crystal  space group  system  theory  remark  result
GaAlSb2  P-4m2  interstitial Mo, an ordered alloy, with the pure elements as reservoirs  rev-vdW-DF2 with HSE06 band edges  a lower state may be missing; not checked against measurements  midgap formation energy 3.00 eV; defect charge state q (E_F at midgap) 0.00 e
amorphous HfO2 with 6.7 F per nm²  -  In atom (bonded to 3 C, and to O of the surface) of intact adsorbed InMe3, coverage 0.84 per nm²  PBEsol ΔSCF on r2SCAN+rVV10 geometries  its lab check passed, but had no case like this; one small patch, and a learned potential made the glass; the surface is metastable, as it has a lower form; its calibration, in a metal, may not carry over  In 3d5/2 binding energy (referenced to the vacuum level of the adsorbate-free surface, calibrated to one measured line) 449.91 eV
gaseous NiMe2(cod)  -  name: (1,5-cyclooctadiene)dimethylnickel  ωB97M-V without VV10//ωB97X-D3(BJ)  not checked against measurements  mean static electronic polarisability 22.0 Å3
Al(CH3CH(CH2)CH3)3Cl adsorbed on Al/Cu-terminated η2-CuAl(001) (axes b < c < a)  -  -  rev-vdW-DF2  this method missed its lab check  formation energy relative to Al(s), CH4(g), HCl(g) and H2(g) 4.57 eV
solid Hf(C11H23N2)(C5Me5)(Me)2 (C11H23N2 has SMILES CCN=C([N-]C(C)(C)C)C(C)(C)C)  -  hypothetical molecular crystal isostructural with the Zr analogue, space group P21/c, 4 f.u. per primitive cell, ordered approximation to a disordered crystal  r2SCAN+rVV10//rev-vdW-DF2  the same calculation in rev-vdW-DF2 missed its lab check on differences between like compounds  E_sub (no ZPE or thermal corrections) 139.9 kJ mol⁻¹; subl. enthalpy (298 K, ΔE_static − 2RT approximation) 134.9 kJ mol⁻¹
single Co adatom on bare rutile TiO2(110)  -  -  r2SCAN+rVV10  the adatom is metastable, as it's lower once it enters or rearranges the surface; may depend on the cell and k-mesh; depends on the slab's thickness  shortest distance to an O atom at the most stable adsorption site 1.87 Å; adsorption height at the most stable site, measured from the clean surface's topmost atom 0.79 Å; QTAIM (Bader) charge at the minimum-energy site 0.97 e; unsigned Hirshfeld spin moment of the adatom in its ground-state adsorption site 2.01 μB
Si2H6 adsorbed on the NiSi (010) facet terminated by nickel and silicon (b axis shortest, c axis longest)  -  -  r2SCAN+rVV10//rev-vdW-DF2  the same calculation in rev-vdW-DF2 missed its lab check on binding energies; an adsorbate has partly split  adsorption Gibbs free energy ΔG_ads(T, p) at T = 200 °C and p = 10 Pa, harmonic approximation -0.45 eV; adsorption Gibbs free energy ΔG_ads(T, p) at T = 300 °C and p = 10 Pa, harmonic approximation -0.18 eV; adsorption Gibbs free energy ΔG_ads(T, p) at T = 400 °C and p = 10 Pa, harmonic approximation 0.09 eV
zircon (O4SiZr)  -  molybdenum dopant on a silicon site  hybrid DFT (HSE06)  less sure for a partly filled d or f shell; a charge may not be stable; the carriers may be the host's own; the host's gap may be too narrow  (-/3-) CTL above the VBM 6.20 eV; (-/3-) CTL below the CBM 0.26 eV; (3-/4-) CTL above the VBM 6.30 eV; (3-/4-) CTL below the CBM 0.16 eV
BiSbTe3  P2/m, #10  iridium dopant on a bismuth site, atomically ordered alloy  hybrid DFT (HSE06)  -  d_NN(Ir–Te) at q = 0 2.67 Å; Ir off-site displacement, q = 0 0.31 Å
O3 adsorbed on bare amorphous Al2O3  -  coverage 0.90 per nm², intact  r2SCAN+rVV10  not checked against measurements; one small patch, and a learned potential made the glass  adsorption energy, defined as E(adsorbate/surface) − E(surface) − E(free adsorbate) -1.20 eV
bilayer of BiTeI (I-Bi-Te from the bottom) on BiTeI (Te-Bi-I from the bottom) sliding from AbC AcB to AbC BaC stacking  -  atomic planes listed from the bottom, A/B/C for anions and a/b/c for cations  DFT (LDA)  not checked against measurements  2D elastic stiffness c11 (single layer) 29.6 N/m; 2D elastic stiffness c12 (single layer) 8.6 N/m
amorphous indium zinc oxide with an atomic In:Zn ratio of 1:1  -  O atom (bonded to 1 In and 3 Zn; 3.87 Å from the defect) at an O vacancy (charge +2; the missing O was bonded to 2 In and 2 Zn; nearest metals In at 2.2 Å, Zn at 2.3 Å, Zn at 2.5 Å, In at 2.7 Å and Zn at 2.9 Å)  DFT (r2SCAN)  not checked against measurements; a learned potential made the glass; includes a lasting rearrangement of the glass; without the cell's charged background, about 0.2 eV higher per unit of positive charge; with the core hole its sign may differ  initial-state O 1s binding energy relative to the average for oxygen in the defect-free film 0.39 eV; initial-state chemical shift of the O 1s XPS binding energy from the same atom's defect-free value 0.31 eV
β-Si3N4(0001) with 6.0 × 10¹⁴ NH2/cm² and 6.0 × 10¹⁴ NH/cm²  -  etch step (*N)2(*NH)Sn(NH2) + HF(g) + H2O(g) → (*N)2(*NH)SnF + H2O(g) + NH3(g) (HF replacing NH2, with H2O as the proton's relay; Sn in place of the reacting Si atom), 1.50 nm² slab model  HSE06-D3(BJ)//r2SCAN+rVV10 with a CCSD(T) cluster correction  not checked against measurements; a proton is already shared or passed in the adsorbed state  energy of co-adsorption of both molecules prior to reaction (exothermic negative) -1.13 eV
the gas-phase ligand exchange Ru(C2H5)Cp(CO)2 + GeH4 → RuHCp(CO)2 + GeH3CH2CH3  -  -  ωB97M-V//ωB97X-D3(BJ)  not checked against measurements  H(products) − H(reactants) at 298 K -51.3 kJ mol⁻¹; Gibbs free energy of the products relative to the reactants at 100 °C and 1 bar -63.3 kJ mol⁻¹; Gibbs free energy of the products relative to the reactants at 200 °C and 1 bar -66.7 kJ mol⁻¹; Gibbs free energy of the products relative to the reactants at 300 °C and 1 bar -70.2 kJ mol⁻¹; Gibbs free energy of the products relative to the reactants at 400 °C and 1 bar -73.8 kJ mol⁻¹
HfO2/SiO2 (both amorphous) between (001)-oriented TiN electrodes with O added at an areal density of 1.7 nm⁻²  -  O atom (bonded to 3 Hf at 2.07 to 2.45 Å and 1 Ti at 2.10 Å; 3.3 Å from the defect's centre; 2.0 Å into the amorphous HfO2 from the electrode's outer plane) at interstitial H (4.0 Å into the amorphous HfO2 from the electrode's outer plane) in a stack  r2SCAN ΔSCF  atoms' shifts narrowly missed their lab check; one small model of the interface; the stack has a lower, rebuilt form; includes a wider rearrangement of the stack  O 1s BE shift vs. the same atom without the defect -0.35 eV
AsGa  -  silicon–hydrogen defect pair (Si_Ga–H_i), charge +1, spin 1/2, about C3v symmetry, nucleus: As with 4 Ga at 2.44 to 2.45 Å, 8.5 Å from the atom with the most spin, mean of 3 alike  hybrid DFT (HSE06)  this charge is never the stable one; the isotropic part lacks core polarization; in a test radical the isotropic part was over 25% off the all-electron value  ⁷⁵As isotropic hyperfine coupling constant a_iso 14.7 MHz; ⁷⁵As dipolar hyperfine coupling A_dip (A∥ = A_iso + 2A_dip) 2.28 MHz
4H-CSi  P6_3mc, #186  sulfur–carbon defect pair (S_C–C_i), 4H polytype, charge +1, spin 1/2, on the hexagonal site of C, about C1 symmetry, nucleus: Si with 4 C at 1.86 to 1.89 Å, 2.25 Å from the atom with the most spin  DD-PBE0 on HSE06 geometries  the isotropic part lacks core polarization  isotropic hyperfine constant a(²⁹Si) -28.0 MHz; ²⁹Si anisotropic HFCC A_aniso (A∥ = A_iso + 2A_aniso) -2.01 MHz
amorphous In-Ga-Zn oxide (In:Ga:Zn = 3:1:1)  -  O atom (bonded to 3 In and 1 Ga at 1.89 to 2.35 Å), defect-free, quenched sample 7  LAK on r2SCAN geometries  such values missed their lab check; a learned potential made the glass  ¹⁷O C_Q -1.90 MHz
ZrO2(-111) (monoclinic, hydroxylated, bridging OH at 4.5 nm⁻²)  -  surface O atom (bonded to H and Zr, and to C of the adsorbate; 0.8 Å above the adsorbate-free surface's top heavy atom) beside intact adsorbed butanal, 0.75 nm⁻² coverage  r2SCAN ΔSCF on r2SCAN+rVV10 geometries  its lab check passed, but had no case like this; a bond of the surface opens  O 1s binding energy (referenced to the vacuum level of the adsorbate-free surface, calibrated to one measured line) 537.62 eV; O 1s core-level shift with respect to the substrate line 2.96 eV; initial-state contribution to the O 1s core-level shift relative to the substrate peak 1.70 eV; final-state component of the O 1s CLS (referenced to the substrate line) 1.26 eV
Si3H8(ads) → SiH3SiHSiH3(ads) + H(ads) on TaSi2(10-12) (Si termination, Si precoverage 11.8 nm⁻²)  -  lateral cell area: 1.53 nm²  rev-vdW-DF2  not checked against measurements  energy of reaction with all species adsorbed separately -1.18 eV
perovskite BaZrO3 with 2 Er for Zr and 1 O vacancy in 8 formula units  -  lowest arrangement found, stress-free, space group Pmm2, pseudocubic axes a ≤ b ≤ c, single domain at 0 K and fixed strain  r2SCAN+rVV10 with PBEsol's Born charges and ε∞  not checked against measurements; the cell is polar, so this may be a frozen ferroelectric's response  ε_r along a between E = −1 and +1 MV/cm 43.0; electric-field-induced polarisation in the a direction at 1 MV/cm 3.72 μC/cm²; capacitive energy density at an a-axis electric field of 1 MV/cm 1.85 J/cm³
polar-oriented GaN with SiO2 overlayers  -  N atom (bonded to 3 Ga at 1.93 to 1.98 Å and 1 Ge at 1.99 Å; bonded to the added Ge; 1.4 Å into the GaN from the interface at the Ga face (0001) of GaN) at a Ga dangling bond (backed by three N) with Ge in place of the Ga (charge 0; 0.4 Å into the GaN from the interface at the Ga face (0001) of GaN) in a stack  HSE06 ΔSCF  atoms' shifts narrowly missed their lab check; one small model of the interface  N 1s BE shift vs. the same atom without the defect -0.06 eV
bare Si(111) reconstructed 2×2 with adatoms and rest atoms  -  C atom (bonded to 3 H and Si; C-Si 1.87 Å) of intact adsorbed SiMe3(NMe2), 0.65 nm⁻² coverage  r2SCAN ΔSCF on r2SCAN+rVV10 geometries  not checked against measurements; the real surface's full reconstruction is left out  core-level C 1s binding-energy shift (relative to C bonded to 3 H and Si in gaseous SiMe3(NMe2), 1.88 Å from its heavy neighbour) 0.96 eV; initial-state part of the C 1s shift (relative to C bonded to 3 H and Si in gaseous SiMe3(NMe2), 1.88 Å from its heavy neighbour) 2.07 eV; final-state (screening) part of the C 1s shift (relative to C bonded to 3 H and Si in gaseous SiMe3(NMe2), 1.88 Å from its heavy neighbour) -1.11 eV
Si0.75Ge0.25(001) 2×1 surface with spectator H adatoms away from the reaction site  -  reaction Ge2H6(g) → GeH3* + GeH3* (dissociative adsorption) at the two atoms of one dimer (bare Si and bare Si), lateral cell area of 2.41 nm²  RPBE//r2SCAN+rVV10  not checked against measurements; one random arrangement of the alloy  precursor-state adsorption energy before reaction (negative = bound) 0.23 eV; E(product, best site found) − E(separated reactants) -1.86 eV